B1 lead selenide, (001) plane strained biaxially by +2.25%, remaining dimensions unchanged by DFT-LDA (remark: doubtful: the gap is so narrow that the bands may be inverted) → hole mass (harmonic mean over directions) 0.112 m_e; vs expt.: unstrained PbSe (Fm-3m): hole mass 0.34 m_e (weighted average)
indium(I) iodide in Cmcm by HSE06@PBE → computed band gap 1.70 eV
CsCl-type InRh in Pm-3m by r2SCAN meta-GGA → density of states within about 0.2 eV of the Fermi level 0.541 states/eV per atom, mean Fermi velocity 4.199 10⁵ m/s
B2 AgMg, (110) plane strained biaxially by +2.4%, remaining dimensions unchanged by DFT (PBEsol) → mean distance to the nearest neighbour 2.867 Å, shortest distance from Mg to its first shell of neighbours 2.867 Å, longest distance from Mg to its first shell of neighbours 2.912 Å